Simulation summary

r2SCAN gives Pd<sub>4</sub>AuCuSn<sub>4</sub> in Pm, no. 6 (+3.6% uniaxial deformation along [010], cell otherwise fixed) an average nearest-neighbor distance of 2.676 Å, a shortest bond length from Pd to its first coordination sphere of 2.597 Å and a maximum first-shell bond length around palladium of 3.114 Å.